First-principles data

pristine (0001) facet of α-phase Al$_{2}$O$_{3}$, surface Al atom (bonded to 3 O, and to Cl of the adsorbate; 0.3 Å above the adsorbate-free surface's top heavy atom; one of 3 alike) beside reacted SnCl4 (split into Cl3Sn (on Al and O) and Cl (on Al)), coverage 0.73 per nm² by HSE06 ΔSCF on r2SCAN+rVV10 geometries (remark: its lab check passed, but had no case like this; other products may be lower) => ΔBE(Al 2p3/2) vs. the substrate peak 0.87 eV